Simulation summary

| crystal | symmetry | case | theory | lowest q = 0 optical phonon frequency ν$_{opt}$ (minus sign if imaginary) [cm-1] |
|---|---|---|---|---|
| Mg$_{2}$Se$_{4}$TeZn$_{3}$ | R3m, rhombohedral | uniaxially strained by -1.2% along [1$\bar{1}$00] | r2SCAN | 28.30 |